Calculated properties

Compound  Symmetry  Method  Result
tetragonal Y6Ag3AuIn2 intermetallic  I4mm  r2SCAN  density of states within about 0.4 eV of the Fermi energy 0.663 states/eV per atom; highest zone-center phonon frequency of the computed cell 173.3 1/cm; mixing enthalpy with respect to P4/mmm Y3Ag2In and P4/mmm Y3Au2In -2.538 meV atom⁻¹
monoclinic Nb2VWAl2 intermetallic  C2/m  rev-vdW-DF2  density of states within about 0.4 eV of the Fermi energy 0.784 states/eV per atom